First-principles data

r²SCAN gives perovskite KUO$_3$ a swelling on filling with Li of 78.1 %, a mean voltage on filling with Li of -0.05 V, a mean binding energy of Li in the voids of -0.05 eV and an energy above rivals once filled with Li of 169 meV per atom. r2SCAN+U predicts that NiGaO$_3$ (P-1, no. 2) has a swelling on filling with Li of 6.5 %, a mean voltage on filling with Li of 3.34 V, an energy above rivals once filled with Li of 126 meV per atom and a mean binding energy of Li in the voids of 3.34 eV. r2SCAN+U gives La$_2$MgNiO$_6$ (R-3, no. 148) a swelling on filling with Li of 22.9 %, a mean voltage on filling with Li of 1.88 V, an energy above rivals once filled with Li of 126 meV per atom and a mean binding energy of Li in the voids of 1.88 eV. r2SCAN+U gives monoclinic nickel tungstate a swelling on filling with Li of 5.8 %, a mean voltage on filling with Li of 1.43 V, an energy above rivals once filled with Li of 157 meV per atom, a Li atoms taken up per formula unit of 1 and a mean binding energy of Li in the voids of 1.43 eV.